DFT results

amorphous Al2O3 with 7.2 OH per nm², reaction O-H* + AsH3 → O-AsH2* + H2 (with that O pulled off the surface in the product's settled form, so that the unit has no bond to the surface), 1.11 nm² cell
functional: ωB97M-V//r²SCAN+rVV10
remark: r2SCAN+rVV10 missed its lab check on barriers; a lower path may exist; one patch of a glass that a learned potential made; the slab has a lower form
Ea from the adsorbed state: 2.23 eV
ETS − E(separated reactants): 1.82 eV

amorphous MoO₃ with 4.1 OH/nm² (model of the native oxide on Mo), reaction O-H* + MoCl5 → O-MoCl4* + HCl at a full inhibitor layer of bis(dimethylamino)dimethylsilane (bound by SiMe2(NMe2)2 + H* → SiC4H12N* + C2H7N; 2.0 per nm²), slab cell with a surface area of 1.46 nm²
functional: r²SCAN+rVV10
remark: not checked against measurements; a structure isn't fully relaxed; from a constrained structure, not a true saddle; its electronic state is in doubt; one patch of a glass that a learned potential made
Ea from the adsorbed state: 0.57 eV

Si(100)-(2×1), with one NH2 and one H on each dimer, and every NH2 on the same side of the row, reaction Si-H* + HfCl4 → Si-HfCl3* + HCl, 1.18 nm² cell
functional: HSE06-D3(BJ)//r²SCAN+rVV10
remark: r2SCAN+rVV10 missed its lab check on barriers
Ea from the adsorbed state: 2.34 eV
ETS − E(separated reactants): 0.34 eV

Ru(cymene)(chd)-dosed a-HfO₂, 6.7 OH/nm², i.e. O-H* + Ru(cymene)(chd) → O-Ru(cymene)(chd·H)*, reaction Ru(cymene)(chd·H)* + H2 → RuH(cymene)(chd·H)* + H* (with that H on an atom that held the fragment), slab cell with a surface area of 1.19 nm²
functional: r²SCAN+rVV10
remark: not checked against measurements; a lower path may exist; one patch of a glass that a learned potential made
Ea from the adsorbed state: 1.66 eV
ETS − E(separated reactants): 1.53 eV

H-terminated Ru(0001) with one H atom in every fcc hollow, reaction HfCp(NMe2)3 → Hf(C5H5)(NMe2)2* + NMe2* (HfCp(NMe2)3 = (cyclopentadienyl)tris(dimethylamido)hafnium), slab cell with a surface area of 1.01 nm²
functional: rev-vdW-DF2//r²SCAN+rVV10
remark: r2SCAN+rVV10 missed its lab check on barriers; a lower, reacted state exists; an approximate top, which may be no true saddle; crowded by its periodic images
Ea from the adsorbed state: 1.53 eV

amorphous Si3N4 with 4.3 F and 4.3 NH per nm², reaction Hf(MeCp)2Me(OMe) → Hf(MeCp)2(OMe)* + Me* (opening one of the surface's Si-N bonds; Hf(MeCp)2Me(OMe) = methoxo(methyl)bis(methylcyclopentadienyl)hafnium), 1.16 nm² cell
functional: HSE06-D3(BJ)//r²SCAN+rVV10
remark: r2SCAN+rVV10 missed its lab check on barriers; its edge-sharing tetrahedra may be unusually reactive; one patch of a glass that a learned potential made; the saddle may be that of another motion; the slab has a lower form
Ea from the adsorbed state: 1.28 eV
ETS − E(separated reactants): 0.11 eV

SiOCH, modeled as methylated amorphous SiO₂ with 2.8 Si-CH₃ and 1.4 OH per nm², reaction C4H11O3Si* + H2 → Si(nBu)(OH)3 + H* at a full inhibitor layer of butyltrihydroxysilane (bound by Si(nBu)(OH)3 → SiC4H11O3* + H*; 2.8 per nm²), slab cell with a surface area of 1.45 nm²
functional: r²SCAN+rVV10
remark: this method missed its lab check on layers' densities and losses; one patch of a glass that a learned potential made; the slab may have a lower form
Ea from the adsorbed state: 2.62 eV
ETS − E(separated reactants): 2.52 eV
reaction energy before product desorption, relative to the separated reactants: 1.43 eV
reaction energy to the fully separated products, referenced to the separated reactants: 2.42 eV
ΔE_des (gaseous product): 0.99 eV

bare W(110), reaction CHO2* + H2O → HCOOH + OH* at a full inhibitor layer of HCOOH (bound by HCOOH → CHO2* + ½ H2; 7.4 per nm²), 1.48 nm² cell
functional: rev-vdW-DF2//r²SCAN+rVV10
remark: r2SCAN+rVV10 missed its lab check on layers' densities and losses
Ea from the adsorbed state: 0.69 eV
ETS − E(separated reactants): 0.15 eV
reaction energy before product desorption, relative to the separated reactants: 0.04 eV
reaction energy to the fully separated products, referenced to the separated reactants: 1.17 eV
overall reaction energy, separated reactants to separated products (annealed surface): 0.92 eV
ΔE_des (gaseous product): 1.13 eV